First-principles data

[r2SCAN] amorphous gallium zinc oxide with an atomic Ga:Zn ratio of 1:2, Zn atom (bonded to 4 O; 2.60 Å from the defect) at interstitial H (charge -1; as a hydroxyl; nearest metals Zn at 2.5 Å, Ga at 2.5 Å, Zn at 2.6 Å, Ga at 2.7 Å and Zn at 2.8 Å) (remark: not checked against measurements; a learned potential made the glass; it may ionize in a larger cell; metals trap two of the electrons, and in HSE06 such forms are almost never as stable as charge +1; without the cell's charged background, about 0.2 eV higher per unit of positive charge; with the core hole its sign may differ): initial-state contribution to the Zn 1s binding energy shift from the average over Zn atoms in the defect-free film = -0.25 eV, initial-state zinc 1s core-electron binding energy minus that of the same atom without the defect = 0.26 eV
[r2SCAN] amorphous indium zinc oxide with an atomic In:Zn ratio of 1:3, Zn atom (bonded to 4 O; 3.46 Å from the defect) at an O vacancy holding one H (charge -1; as H on metal; the missing O was bonded to 3 In and 1 Zn; nearest metals In at 1.6 Å, In at 2.0 Å, Zn at 2.3 Å, In at 2.7 Å and In at 3.6 Å) (remark: not checked against measurements; a learned potential made the glass; it may ionize in a larger cell; metals trap two of the electrons, and in HSE06 such forms are almost never as stable as charge +1; without the cell's charged background, about 0.2 eV higher per unit of positive charge; with the core hole its sign may differ): initial-state contribution to the Zn 1s binding energy shift from the average over Zn atoms in the defect-free film = -0.01 eV, initial-state zinc 1s core-electron binding energy minus that of the same atom without the defect = 0.12 eV